{"compound": "Na2MnS2O8", "space_group": "C2/c", "method": "r2SCAN+U", "∂Eg/∂p [meV/GPa]": 60.4, "computed ∂Eg/∂(ln V) [eV]": -2.66, "computed dE_g^dir/d ln V [eV]": -2.60, "normalized volume derivative of the magnetic moment, (V/M)(dM/dV)": 0.01, "modulus of hydrostatic compression [GPa]": 44.0}
{"compound": "LiGe3P3", "space_group": "Pmc21", "method": "DFT-r2SCAN", "∂Eg/∂p [meV/GPa]": -41.8, "computed ∂Eg/∂(ln V) [eV]": 1.47, "computed dE_g^dir/d ln V [eV]": 1.85, "modulus of hydrostatic compression [GPa]": 35.1}
{"compound": "SeS2", "space_group": "C2", "method": "r2SCAN+rVV10", "∂Eg/∂p [meV/GPa]": -191, "computed ∂Eg/∂(ln V) [eV]": 2.34, "computed dE_g^dir/d ln V [eV]": 1.47, "modulus of hydrostatic compression [GPa]": 12.2}
{"compound": "Cd5OS4", "space_group": "I-4m2", "method": "DFT-r2SCAN", "∂Eg/∂p [meV/GPa]": 42.6, "computed ∂Eg/∂(ln V) [eV]": -2.82, "computed dE_g^dir/d ln V [eV]": -2.82, "modulus of hydrostatic compression [GPa]": 66.1}
{"compound": "SrCaVP2O8", "space_group": "P-1", "method": "r2SCAN+U", "∂Eg/∂p [meV/GPa]": 21.9, "computed ∂Eg/∂(ln V) [eV]": -1.75, "computed dE_g^dir/d ln V [eV]": -1.81, "normalized volume derivative of the magnetic moment, (V/M)(dM/dV)": 0.12, "modulus of hydrostatic compression [GPa]": 80.1}
{"compound": "Cu2Ba3K2Sb2S10", "space_group": "C2/m", "method": "r2SCAN+rVV10", "∂Eg/∂p [meV/GPa]": -49.1, "computed ∂Eg/∂(ln V) [eV]": 1.67, "computed dE_g^dir/d ln V [eV]": 1.65, "modulus of hydrostatic compression [GPa]": 34.1}
{"compound": "BaTeSe3", "space_group": "Pnma", "method": "r2SCAN+rVV10", "∂Eg/∂p [meV/GPa]": -61.2, "computed ∂Eg/∂(ln V) [eV]": 1.74, "computed dE_g^dir/d ln V [eV]": 1.03, "modulus of hydrostatic compression [GPa]": 28.4}
{"compound": "ZrLa2N2S2", "space_group": "I4/mmm", "method": "DFT-r2SCAN", "∂Eg/∂p [meV/GPa]": -14.3, "computed ∂Eg/∂(ln V) [eV]": 1.64, "computed dE_g^dir/d ln V [eV]": 1.64, "modulus of hydrostatic compression [GPa]": 115}
{"compound": "C14H18Cl2N2O2", "space_group": "P-1", "method": "r2SCAN+rVV10", "∂Eg/∂p [meV/GPa]": -69.4, "computed ∂Eg/∂(ln V) [eV]": 0.99, "computed dE_g^dir/d ln V [eV]": 1.13, "modulus of hydrostatic compression [GPa]": 14.3}
{"compound": "C4H6Ag2Mo4N6O13", "space_group": "P-1", "method": "r2SCAN+rVV10", "∂Eg/∂p [meV/GPa]": -130, "computed ∂Eg/∂(ln V) [eV]": 4.20, "computed dE_g^dir/d ln V [eV]": 4.15, "modulus of hydrostatic compression [GPa]": 32.3}
{"compound": "Ge4SiS6", "space_group": "Cc", "method": "r2SCAN+rVV10", "∂Eg/∂p [meV/GPa]": -163, "computed ∂Eg/∂(ln V) [eV]": 2.77, "computed dE_g^dir/d ln V [eV]": 2.41, "modulus of hydrostatic compression [GPa]": 17.0}
{"compound": "NbGdNaKO5", "space_group": "P4/nmm", "method": "DFT-r2SCAN", "∂Eg/∂p [meV/GPa]": 3.4, "computed ∂Eg/∂(ln V) [eV]": -0.28, "computed dE_g^dir/d ln V [eV]": -0.29, "normalized volume derivative of the magnetic moment, (V/M)(dM/dV)": 0.02, "modulus of hydrostatic compression [GPa]": 84.2}
{"compound": "cubic MnRb2F6", "method": "r2SCAN+U", "∂Eg/∂p [meV/GPa]": -14.0, "computed ∂Eg/∂(ln V) [eV]": 0.29, "computed dE_g^dir/d ln V [eV]": 0.29, "normalized volume derivative of the magnetic moment, (V/M)(dM/dV)": 0.02, "modulus of hydrostatic compression [GPa]": 21.0}
{"compound": "Mg3NF3", "space_group": "Pm-3m", "method": "DFT-r2SCAN", "∂Eg/∂p [meV/GPa]": 55.0, "computed ∂Eg/∂(ln V) [eV]": -6.57, "computed dE_g^dir/d ln V [eV]": -6.57, "modulus of hydrostatic compression [GPa]": 120}
{"compound": "PtCs4P2S8", "space_group": "P-1", "method": "r2SCAN+rVV10", "∂Eg/∂p [meV/GPa]": 22.6, "computed ∂Eg/∂(ln V) [eV]": -0.33, "computed dE_g^dir/d ln V [eV]": -0.72, "modulus of hydrostatic compression [GPa]": 14.6}
{"compound": "Ge7Si25", "space_group": "P1", "method": "DFT-r2SCAN", "∂Eg/∂p [meV/GPa]": -17.0, "computed ∂Eg/∂(ln V) [eV]": 1.55, "computed dE_g^dir/d ln V [eV]": 1.62, "modulus of hydrostatic compression [GPa]": 91.6}
{"compound": "Bi2O6Se", "space_group": "Ccce", "method": "DFT-r2SCAN", "∂Eg/∂p [meV/GPa]": 1.4, "computed ∂Eg/∂(ln V) [eV]": -0.16, "computed dE_g^dir/d ln V [eV]": -0.12, "modulus of hydrostatic compression [GPa]": 116}
{"compound": "C16H20N2", "space_group": "P21/c", "method": "r2SCAN+rVV10", "∂Eg/∂p [meV/GPa]": -90.6, "computed ∂Eg/∂(ln V) [eV]": 1.09, "computed dE_g^dir/d ln V [eV]": 1.06, "modulus of hydrostatic compression [GPa]": 12.0}
{"compound": "Ag2SrGeSe4", "space_group": "I222", "method": "r2SCAN+rVV10", "∂Eg/∂p [meV/GPa]": -51.3, "computed ∂Eg/∂(ln V) [eV]": 2.12, "computed dE_g^dir/d ln V [eV]": 2.12, "modulus of hydrostatic compression [GPa]": 41.3}
{"compound": "In5KS8", "space_group": "C2/m", "method": "DFT-r2SCAN", "∂Eg/∂p [meV/GPa]": 80.2, "computed ∂Eg/∂(ln V) [eV]": -3.37, "computed dE_g^dir/d ln V [eV]": -5.05, "modulus of hydrostatic compression [GPa]": 42.1}
{"compound": "Bi4SnSe7", "space_group": "P-3m1", "method": "r2SCAN+rVV10", "∂Eg/∂p [meV/GPa]": -120, "computed ∂Eg/∂(ln V) [eV]": 3.98, "computed dE_g^dir/d ln V [eV]": 3.98, "modulus of hydrostatic compression [GPa]": 33.1}
{"compound": "ScGdO3", "space_group": "Imma", "method": "DFT-r2SCAN", "∂Eg/∂p [meV/GPa]": 26.1, "computed ∂Eg/∂(ln V) [eV]": -4.25, "computed dE_g^dir/d ln V [eV]": -4.25, "normalized volume derivative of the magnetic moment, (V/M)(dM/dV)": 0.02, "modulus of hydrostatic compression [GPa]": 163}
{"compound": "Sr3CrN4", "space_group": "Pmn21", "method": "DFT-r2SCAN", "∂Eg/∂p [meV/GPa]": 10.9, "computed ∂Eg/∂(ln V) [eV]": -0.85, "computed dE_g^dir/d ln V [eV]": -1.11, "modulus of hydrostatic compression [GPa]": 78.2}
{"compound": "TiGeSe4", "space_group": "Cmc21", "method": "r2SCAN+rVV10", "∂Eg/∂p [meV/GPa]": -47.0, "computed ∂Eg/∂(ln V) [eV]": 1.30, "computed dE_g^dir/d ln V [eV]": 1.53, "modulus of hydrostatic compression [GPa]": 27.7}